Q: What does PBEsol (partly with r2SCAN force constants) + T-matrix and Boltzmann transport give for Mn_Ga in β-Ga2O3 (Ga_oct site, q = +1, 3 unpaired electrons, phonon–free-carrier scattering neglected, directional average) (remark: the same calculation in r2SCAN missed its lab check on dopants that give free carriers; the defect's scattering is probably a little low; leaves out scattering by the defect's spin or reorientation)?
A: The lattice thermal conductivity at 300 K (1e17 defects/cm³) is 17.0 W/(m K), the lattice thermal conductivity at 300 K (1e18 defects/cm³) is 17.0 W/(m K), the lattice thermal conductivity at 300 K (1e19 defects/cm³) is 16.9 W/(m K), the lattice thermal conductivity at 300 K (1e20 defects/cm³) is 16.2 W/(m K) and the lattice thermal conductivity at 300 K (1e21 defects/cm³) is 12.4 W/(m K).

Task: estimate the HSE06 (partly with r2SCAN force constants) + T-matrix and Boltzmann transport result for Al_C in 4H-SiC (space group P63mc) (4H, Al_C(h), off-center and interstitial-plus-vacancy-like, charge +4, 1 unpaired electron, free-carrier scattering not included, direction-averaged value) (remark: the same calculation in r2SCAN missed its lab check on dopants that give free carriers; the defect's scattering is probably a little low; leaves out scattering by the defect's spin or reorientation; rough, as it's largely extrapolated to long waves; rough, as its electronic state depends on the k-points).
Answer: lattice thermal conductivity at 300 K (1e21 defects/cm³) 40.3 W/(m K)

Q: What does r2SCAN + T-matrix and Boltzmann transport give for Co on C's site in C (space group Fd-3m) (charge -2, 3 unpaired electrons, no free-carrier scattering) (remark: this method missed its lab check on dopants that give free carriers; leaves out scattering by the defect's spin or reorientation; rough, as it's largely extrapolated to long waves)?
A: The lattice thermal conductivity at 300 K (1e21 defects/cm³) is 179 W/(m K).

Q: What does r2SCAN + T-matrix and Boltzmann transport give for F_Te in cubic ZnTe (space group F-43m) (1×10²⁰ cm⁻³ defects in the +1 charge state, F displaced from the lattice site on relaxation, without phonon–carrier scattering) (remark: this method missed its lab check on dopants that give free carriers; the defect's scattering is probably a little low)?
A: The lattice thermal conductivity at 300 K (with only the defect's force-constant change) is 6.57 W/(m K).

Q: What does r2SCAN + T-matrix and Boltzmann transport give for Au_i in 2H-AlN (direction-averaged, defect charge +1, carrier-phonon scattering not included) (remark: this method missed its lab check on dopants that give free carriers; the defect's scattering is probably a little low; rough, as an atom is too loosely held to be harmonic)?
A: The lattice thermal conductivity at 300 K (1e17 defects/cm³) is 342 W/(m K), the lattice thermal conductivity at 300 K (1e18 defects/cm³) is 321 W/(m K), the lattice thermal conductivity at 300 K (1e19 defects/cm³) is 235 W/(m K) and the lattice thermal conductivity at 300 K (1e20 defects/cm³) is 85.6 W/(m K).

Q: What does PBEsol (partly with r2SCAN force constants) + T-matrix and Boltzmann transport give for K_In in rhombohedral ZnInGaO4 (space group R3m) (ordered structure, charge state -2, phonon-carrier scattering neglected, directionally averaged) (remark: the same calculation in r2SCAN missed its lab check on dopants that give free carriers; the defect's scattering is probably a little low; the real, disordered material conducts heat much less well)?
A: The lattice thermal conductivity at 300 K (1e17 defects/cm³) is 22.7 W/(m K), the lattice thermal conductivity at 300 K (1e18 defects/cm³) is 22.7 W/(m K), the lattice thermal conductivity at 300 K (1e19 defects/cm³) is 22.3 W/(m K), the lattice thermal conductivity at 300 K (1e20 defects/cm³) is 19.7 W/(m K) and the lattice thermal conductivity at 300 K (1e21 defects/cm³) is 11.6 W/(m K).

Q: What does r2SCAN + T-matrix and Boltzmann transport give for Co on In's site in bixbyite In2O3 (space group Ia-3) (S6-symmetric In site, charge +1, 1 unpaired electron, no free-carrier scattering, 1e20 defects/cm³) (remark: this method missed its lab check on dopants that give free carriers; the defect's scattering is probably a little low; leaves out scattering by the defect's spin or reorientation; the change in the bonds probably reaches beyond the atoms calculated)?
A: The lattice thermal conductivity at 300 K (with only the defect's force-constant change) is 12.8 W/(m K).

Task: estimate the HSE06 (partly with r2SCAN force constants) + T-matrix and Boltzmann transport result for Se_N in β-Si3N4 (space group P63/m) (N 2c site on the threefold axis, -1 charge state, free-carrier scattering neglected, directionally averaged) (remark: the same calculation in r2SCAN missed its lab check on dopants that give free carriers; the defect's scattering is probably a little low; may not be converged in the phonon mesh; rough, as it's largely extrapolated to long waves; this method makes the pure crystal's conductivity far too high).
Answer: lattice thermal conductivity at 300 K (1e21 defects/cm³) 26.9 W/(m K)

Q: What does r2SCAN + T-matrix and Boltzmann transport give for Cu_Zn in B4 ZnO (1 × 10^20 defects per cm^3, each with charge +1 and 2 unpaired electrons, no phonon scattering by free carriers) (remark: this method missed its lab check on dopants that give free carriers; the defect's scattering is probably a little low; leaves out scattering by the defect's spin or reorientation; the change in the bonds probably reaches beyond the atoms calculated; sensitive to a small gap between the defect's levels)?
A: The lattice thermal conductivity at 300 K (perpendicular to c) is 37.3 W/(m K) and the lattice thermal conductivity at 300 K (along c) is 43.4 W/(m K).